According to PBEsol, Sr2CdZnO2Se2 in P3m1 has an average electron effective mass of 0.18 m_0. At the Stillinger-Weber (force field) level, HgCd4S2Te3 in R3m shows a K0 of 48 GPa. At the HSE06 level, post-aragonite CaCO3 in Pmmn shows a computed electronic band gap of 6.3 eV. At the r2SCAN+D3(BJ) level, Ga4TeSe2S in P3m1 shows a formation energy from the elements of -0.6 eV per atom. At the AM05 level, TaNb2WCo8 in P3m1 shows a DOS within ~0.4 eV of EF of 1.514 states/eV per atom. According to PBEsol, MnPd7 in Cmmm has a computed electronic band gap of 0.0 eV. At the PBEsol level, Sr2NiO4 in I4/mmm ((110)-layered antiferromagnetic order) shows a total magnetic moment per atom of 0.0 μB/atom. According to HSE06, Zr10CrW in P-1 has a DOS within ~0.4 eV of EF of 0.980 states/eV per atom. According to PBEsol+DMFT, ZrMnIr in Imma (+1.5% biaxial strain parallel to (001), zero out-of-plane strain) has a largest long-lived d-shell local moment in the paramagnetic state of 2.133 Bohr magnetons and a largest instantaneous d-electron local moment of 2.788 Bohr magnetons. According to HSE06, In2SnBr2I4 in C2/m has a volume per atom of 41 Å^3/atom. According to r2SCAN, Mg3P2O8 in Cmce (biaxially strained by -2% in the (001) plane) has a unit-cell parameter a of 5.767 Å, a cell length b of 10.69 Å, a unit-cell parameter c of 8.025 Å, a density ρ of 3.530 g/cm³, an avg. NN distance rNN of 1.645 Å and a minimum distance from P to its nearest neighbors of 1.528 Å. In the lab, unstrained Mg3P2O8 (farringtonite, P21/c) shows a density of 2.76 g/cm³ (calculated from X-ray cell). According to HSE06+D3, C5H9NO6S in P-1 (under uniaxial strain of +1.5% in the [001] direction) (remark: doubtful) has a directionally averaged hole effective mass (harmonic mean) of 8.552 m_0. According to PBEsol, NiRuF6 in P312 (-3% [1-100] uniaxial strain, lateral dimensions fixed) has a computed electronic band gap of 0.0 eV. At the HSE06 level, Na2MnTeO6 in R3 (spins ferromagnetic) shows a computed electronic band gap of 3.9 eV. At the PET-OMat-S (machine-learned potential) level, KCaSbBr2Cl4 in C2 shows a Voigt–Reuss–Hill shear modulus of 4.75 GPa, a modulus of elasticity (Hill average) of 12.60 GPa, a ν (Hill average) of 0.328, a longitudinal wave velocity of the polycrystalline aggregate of 2.646 km/s, a transverse sound velocity vt of the polycrystalline aggregate of 1.340 km/s and a θD from the mean sound velocity of 136.6 K. According to PET-OMAD-S (machine-learned potential), Mg3Ag2P2S in P4/mmm (at 12 GPa) has a volume per atom of 16 Å^3/atom. According to r2SCAN, CoMo2Ni3GeSi5 in P4mm has a DOS within ~0.4 eV of EF of 0.457 states/eV per atom, a near-EF spin polarization of -1.25 % and a largest local magnetic moment (spin contribution) of 1.403 Bohr magnetons. At the PBEsol level, MgZn3Se4 in P-43m shows a formation energy from the elements of -0.8 eV per atom. According to HSE06+D3, sulphur (S) in P21/c (at 6 GPa) has a first-shell S bond distance (max.) of 2.050 Å and a volumetric strain of -28.69 %. At the r2SCAN level, Pt4Ni5 in I4/mmm shows a DOS within ~0.2 eV of EF of 1.176 states/eV per atom, a near-EF spin polarization of -70.97 % and a largest local magnetic moment (spin contribution) of 0.923 Bohr magnetons. At the r2SCAN level, MgNiGa in I4mm shows a θD from the mean sound velocity of 391.8 K. According to rVV10, tantala (Ta2O5) in C2/m has a density ρ of 7.349 g/cm³, an avg. NN distance rNN of 1.931 Å, a unit-cell parameter a of 13.18 Å, a cell length b of 3.873 Å, a unit-cell parameter c of 3.911 Å and an angle β between the conventional lattice vectors a and c of 90.27 degrees. When Ta2O5 (phase not stated) is measured, the density is 8.2 g/cm³ (printed as specific gravity). According to PBEsol, BaSr2Hg4 in Immm (-1.5% biaxial strain in the (001) plane) has a computed electronic band gap of 0.0 eV. At the v2-sregTM level, MgTi2C in R-3m (+1.8% shear strain between [11-20] and [0001]) shows a computed electronic band gap of 0.0 eV.